Simulation summary

Task: estimate the OFR2 result for SnPb3O8 in Pm.
Answer: theoretical E$_{gap}$ 0.00 eV

Q: What does HSE06+D3 give for C3S2 in Cmce (at 0.5 GPa)?
A: The theoretical E$_{gap}$ is 2.65 eV.